Computed values

trigonal Ni2PbF6 (P-31m)
functional: SevenNet-l3i5 (machine-learned potential)
lowest q = 0 optical phonon frequency ν_opt (minus sign if imaginary): 81.17 cm^-1

HfFe2Pd9 (P4/mmm)
functional: PBEsol
lowest q = 0 optical phonon frequency ν_opt (minus sign if imaginary): 77.21 cm^-1

B4P2AsSb (P3m1)
functional: GFN1-xTB (tight binding)
lowest q = 0 optical phonon frequency ν_opt (minus sign if imaginary): 83.68 cm^-1

tetragonal Zn4FeZr5 (P4/mmm)
functional: LDA
lowest q = 0 optical phonon frequency ν_opt (minus sign if imaginary): 35.66 cm^-1

β-krypton difluoride (P4_2/mnm)
functional: r2SCAN+D3(BJ)
lowest q = 0 optical phonon frequency ν_opt (minus sign if imaginary): 34.06 cm^-1

monoclinic Cd2Sr2As3 (C2/m)
functional: SevenNet-l3i5 (machine-learned potential)
lowest q = 0 optical phonon frequency ν_opt (minus sign if imaginary): 44.77 cm^-1

tetragonal AgNi2Sb (P4/mmm)
functional: PET-OMat-S (machine-learned potential)
lowest q = 0 optical phonon frequency ν_opt (minus sign if imaginary): 16.25 cm^-1

Ba2IrAuIn4 (Amm2)
functional: PET-OMat-S (machine-learned potential)
lowest q = 0 optical phonon frequency ν_opt (minus sign if imaginary): 43.68 cm^-1

tetragonal AlZn2NaSe4 (I-42m)
functional: r2SCAN
lowest q = 0 optical phonon frequency ν_opt (minus sign if imaginary): 61.58 cm^-1

cubic Ga3Y (Pm-3m), biaxial ε∥ = -2%, (001) plane
functional: PBEsol
lowest q = 0 optical phonon frequency ν_opt (minus sign if imaginary): 86.92 cm^-1

CsAuZnSe2 (Cmme)
functional: MACE-MPA-0 (machine-learned potential)
lowest q = 0 optical phonon frequency ν_opt (minus sign if imaginary): 30.55 cm^-1

trigonal La2Cs2TeSe3 (P3m1)
functional: optPBE-vdW
lowest q = 0 optical phonon frequency ν_opt (minus sign if imaginary): 29.89 cm^-1

tetragonal FeZrSi (P4/nmm)
functional: MACE-MPA-0 (machine-learned potential)
remark: doubtful: it relaxed to a cell whose proportions differ from the given one's by over 8%
lowest q = 0 optical phonon frequency ν_opt (minus sign if imaginary): 126.6 cm^-1

BaRu3Cu2 (P6/mmm)
functional: MACE-MPA-0 (machine-learned potential)
lowest q = 0 optical phonon frequency ν_opt (minus sign if imaginary): -54.16 cm^-1

Cs2CaZn2Te4 (C2/m)
functional: PET-OMat-S (machine-learned potential)
lowest q = 0 optical phonon frequency ν_opt (minus sign if imaginary): 38.86 cm^-1

monoclinic Al2In3As5 (C2/m)
functional: PET-OMat-S (machine-learned potential)
lowest q = 0 optical phonon frequency ν_opt (minus sign if imaginary): 38.46 cm^-1

tetragonal Pb2CoV5 (P-4m2)
functional: MACE-MPA-0 (machine-learned potential)
lowest q = 0 optical phonon frequency ν_opt (minus sign if imaginary): 46.78 cm^-1

rhombohedral AlHgSbSe (R3m)
functional: vdW-DF-cx
lowest q = 0 optical phonon frequency ν_opt (minus sign if imaginary): 29.66 cm^-1

trigonal CrNaSe2 (P-3m1)
functional: PBEsol
lowest q = 0 optical phonon frequency ν_opt (minus sign if imaginary): 121.8 cm^-1

orthorhombic Al2PAs (Pmn2_1)
functional: GFN1-xTB (tight binding)
lowest q = 0 optical phonon frequency ν_opt (minus sign if imaginary): 49.58 cm^-1

orthorhombic Al4Ni2IrPt (Pmm2)
functional: MACE-MPA-0 (machine-learned potential)
lowest q = 0 optical phonon frequency ν_opt (minus sign if imaginary): 59.31 cm^-1

trigonal Ti3Se2Te4 (P-3m1)
functional: rVV10
lowest q = 0 optical phonon frequency ν_opt (minus sign if imaginary): 22.06 cm^-1

orthorhombic Co4Zr6Si3Ge3 (Amm2)
functional: SevenNet-0 (machine-learned potential)
lowest q = 0 optical phonon frequency ν_opt (minus sign if imaginary): 60.05 cm^-1

Rb2PdH6 (Fm-3m)
functional: PBEsol0
lowest q = 0 optical phonon frequency ν_opt (minus sign if imaginary): 76.37 cm^-1

rhombohedral Cu2Rh3 (R-3m)
functional: MACE-MPA-0 (machine-learned potential)
lowest q = 0 optical phonon frequency ν_opt (minus sign if imaginary): 73.19 cm^-1

β-Mn2V2O7 (C2/m), -2.4% biaxial strain in the (001) plane
functional: HSE06
lowest q = 0 optical phonon frequency ν_opt (minus sign if imaginary): 64.54 cm^-1

tetragonal Al2Co3Nb (P4/mmm)
functional: PBEsol
lowest q = 0 optical phonon frequency ν_opt (minus sign if imaginary): 136.3 cm^-1

cubic BaSiBr6 (Fm-3m)
functional: PBEsol
lowest q = 0 optical phonon frequency ν_opt (minus sign if imaginary): -31.44 cm^-1
mean high-frequency relative permittivity: 3.161
direction-averaged n(0): 1.778
refractive index difference ne − no: 0.000

C10H2Cl2O2S2 (P21/c), at 4 GPa
functional: rVV10
lowest q = 0 optical phonon frequency ν_opt (minus sign if imaginary): 13.11 cm^-1

TiV2Fe (Immm)
functional: PBEsol
lowest q = 0 optical phonon frequency ν_opt (minus sign if imaginary): 187.5 cm^-1

monoclinic C4H4N8O2 (P2_1/c), 1.5 GPa
functional: HSE06+D3(BJ)
lowest q = 0 optical phonon frequency ν_opt (minus sign if imaginary): 55.29 cm^-1

CaFeNiSi2 (I-4m2)
functional: PBEsol
lowest q = 0 optical phonon frequency ν_opt (minus sign if imaginary): 211.2 cm^-1